First-principles data

r2SCAN+rVV10 predicts that the band of the Ga-O stretch of OH2 bonded to Ga (mixed with the torsion of OH bonded to Ga; 4 modes per cell) on (0001) surface of GaN with three quarters of the outermost gallium atoms bonded to OH and the remainder to H2O (1.0 nm² cell) (remark: the slab has an unscreened polarization field) has a lowest harmonic frequency in the band of 469 1/cm and a highest harmonic normal-mode frequency within the band of 489 1/cm.
HSE gives copper at a substitutional site (CuGe) in germanium-I (at the measured lattice, charge -1, spin 1, about C3v symmetry, nucleus: Ge with 4 Ge at 2.45 to 2.46 Å, 6.15 Å from the atom with the most spin, mean of 6 alike) (remark: the ground state is unsure; probably depends on the cell's size; sensitive to the k-mesh; the isotropic part lacks core polarization) an isotropic hyperfine coupling A_iso of the ⁷³Ge nucleus of -2.62 MHz and a ⁷³Ge axial hyperfine parameter b (defined by A∥ = a + 2b) of -1.08 MHz.
r2SCAN+rVV10 predicts that the etch step *Ta + *OH + HF(g) + NH3(g) → *Ta-F + H2O(g) + NH3(g) (HF turning OH into H2O, with NH3 as the proton's relay) on a-Ta2O5 (4.7 OH/nm²) (at a site with one Ta that starts bonded to O at 1.88, O at 1.89, O at 1.90, O at 1.91 and O at 2.05 Å, 1.27 nm² cell) (remark: not checked against measurements; a higher saddle may lie on the way; one patch of a glass that a learned potential made; the saddle covers only a later part of the step; the surface is metastable, as it has a lower form) has an activation energy relative to the start of the reaction path of 0.02 eV and an ETS (relative to separated reactants) of -2.00 eV.
r2SCAN on HSE06 geometries gives the complex formed by carbon replacing aluminum and magnesium replacing aluminum (CAl–MgAl) in alpha-aluminium oxide (charge -1, spin 1/2, about C1 symmetry, nucleus: O with 1 C at 1.40 Å and 3 Al at 1.93 to 2.23 Å, 1.4 Å from the atom with the most spin) an eQV_zz/h at the ¹⁷O nucleus of -9.41 MHz and a net spin within the atom's Voronoi cell of 0.058 electrons.
r²SCAN gives an O atom (bonded to 1 In and 3 Zn; 2.63 Å from the defect) at an O vacancy (charge 0; the missing O was bonded to 2 In and 2 Zn; nearest metals Zn at 1.5 Å, Zn at 1.6 Å, In at 2.3 Å, In at 2.6 Å and Zn at 2.9 Å) in amorphous In-Zn oxide (In:Zn = 1:2) (remark: such values missed their lab check; a learned potential made the glass) an electric quadrupole coupling constant C_Q of the O-17 nucleus of 3.08 MHz and an EFG tensor asymmetry of 0.38.
r2SCAN+rVV10 on r2SCAN geometries gives an extra Ge atom in amorphous Ta3N5 (charge +2, Fermi level at mid-gap, mean over cells' lowest sites) (remark: not checked against measurements; a learned potential made the glass; charge or spin leaves the guest in some cells) a formation energy in the Ge-rich limit (bulk Ge reference) of -0.91 eV and a solution energy referenced to the isolated Ge atom of -4.97 eV.
HSE gives an Al vacancy in the interfacial region of pseudomorphic Al0.25Ga0.75N on GaN(0001) (1.6 Å into the Al0.25Ga0.75N from interface 1, the Ga face, (0001), of GaN against Al0.25Ga0.75N, at a site bonded to 4 N) (remark: one site in one model; a broken-symmetry spin state) a net spin magnetic moment in charge state +1 of 0.00 μB, a nearest N–N spacing across the vacancy for q = +1 of 3.56 Å and a maximum on-site spin moment from Hirshfeld partitioning, on N, charge state +1 of -0.76 μB.
r²SCAN predicts that a Ga atom (bonded to 4 O; 3.61 Å from the defect) at an O vacancy holding one H (charge -1; as H on metal; the missing O was bonded to 3 Ga; nearest metals Ga at 1.6 Å, Ga at 2.1 Å, Ga at 2.2 Å, Zn at 3.2 Å and Ga at 3.6 Å) in amorphous oxide of Ga and Zn in the atomic ratio 5:1 (remark: such values missed their lab check; a learned potential made the glass; metals trap two of the electrons) has a gallium-71 quadrupolar coupling C_Q of -26.1 MHz and an EFG tensor asymmetry of 0.33.
PBEsol with a finer k-mesh on r2SCAN+rVV10 geometries gives a short-circuited SrVO3(001)/HfO2(001)/SrVO3(001) capacitor with a polar Pca2_1 film and VO2-terminated electrodes (8 cation planes thick, cubic perovskite SrVO3 strained to fit the film, abrupt single-domain model, polarization counted from cubic fluorite) (remark: the same calculation in HSE06 missed its lab check; the electrode is strained by up to 7.2%; an electrode reconstructed; sensitive to spin) a p-type Schottky barrier with polarisation pointing towards the interface of 1.49 eV.
optB88-vdW//rev-vdW-DF2 gives the dissociation of adsorbed BH3 into adsorbed BH2 and H on O-precovered Ru(0001) (11.8 O atoms per nm²) (1.02 nm² cell) (remark: the same calculation in rev-vdW-DF2 missed its lab check on clean surfaces' barriers) a forward barrier Ea,fwd, referenced to the adsorbed reactant of 0.18 eV, a reverse activation barrier from the separately adsorbed products of 0.20 eV and a ΔEa,app (covered − clean), with gas-phase reference states of 1.36 eV.
RPBE//rev-vdW-DF2 gives the reaction Al(dmap)Cl2* → Al(dmap)Cl* + Cl* on Al/Cu-terminated θ-CuAl2(101) (dmap: 1-dimethylamino-2-propoxide) (remark: this method puts whole depositions too far uphill) a reaction energy at infinite separation of the adsorbed species of -0.17 eV.
LAK on r2SCAN geometries gives a Ga atom (neighbours O at 1.85, 1.87 and 1.88 Å; H at 1.64 Å; nearest metal Zn at 3.07 Å; 1.64 Å from the defect) at an O vacancy holding one H (charge +1; as H on metal; the missing O was bonded to 1 Ga and 3 Zn; nearest metals Ga at 1.8 Å, Zn at 2.0 Å, Zn at 2.3 Å, Zn at 2.8 Å and Ga at 3.4 Å) in non-crystalline In–Ga–Zn oxide with [In]:[Ga]:[Zn] = 1:3:6 (remark: such values missed their lab check; a learned potential made the glass) a gallium-71 quadrupolar coupling C_Q of -12.2 MHz and an EFG tensor asymmetry of 0.49.